{"formula": "UAl3", "sg": "Pm-3m", "case": "transition: Néel", "xc": "DFT (r2SCAN)", "energy cost of spin disorder [meV per spin]": 67, "local magnetic moment size in the magnetically disordered state relative to the ordered state [%]": 99, "pressure change on spin disordering [GPa]": 0.2}
{"formula": "Mn2VGe", "sg": "F-43m", "case": "transition: Curie", "xc": "DFT (r2SCAN)", "energy cost of spin disorder [meV per spin]": 157, "local magnetic moment size in the magnetically disordered state relative to the ordered state [%]": 83, "pressure change on spin disordering [GPa]": -6.6}
{"formula": "NiFeGaO4 (nickel iron gallium oxide)", "sg": "Imma, orthorhombic", "case": "transition: Curie", "xc": "DFT (r2SCAN)", "energy cost of spin disorder [meV per spin]": 68, "local magnetic moment size in the magnetically disordered state relative to the ordered state [%]": 102, "pressure change on spin disordering [GPa]": 0.9}